Computed values

compound  symmetry  case  theory  remark  calculated bandgap of the photodiode absorber [eV]
Dy9B5S21  R3  -  HSE06, without spin-orbit coupling  4f levels left out  2.34
YPtBr  P-3m1  wavelength: 530, thickness: 600, diameter: 10, bias: 0.5, gap: HSE06, bands: semilocal  HSE06, with r2SCAN's spin-orbit correction  -  1.10
tetragonal barium peroxide  I4/mmm  -  HSE06, with r2SCAN's spin-orbit correction  -  3.81
bismuth sulfide (Bi2S3)  Pnma  -  HSE06, with r2SCAN's spin-orbit correction  -  1.42
Ge2WO5  P21/c  wavelength: 248, thickness: 2000, diameter: 50, bias: 3, gap: HSE06, bands: semilocal  HSE06, with r2SCAN's spin-orbit correction  -  3.32
Tl2CeCu2S4  C2/m  -  HSE06, with r2SCAN's spin-orbit correction  -  1.36
NaCd2InS4  Pmn21  wavelength: 213, thickness: 1000, diameter: 30, bias: 2, gap: HSE06, bands: semilocal  HSE06, with r2SCAN's spin-orbit correction  -  2.61
ordered Ge0.5Si0.5O2  P3121  wavelength: 193, thickness: 2000, diameter: 80, bias: 5, gap: HSE06, bands: semilocal, hole mobility: 0.7, shift: -0.81  HSE06, with r2SCAN's spin-orbit correction and a shift set by hand  with an input set by hand  5.70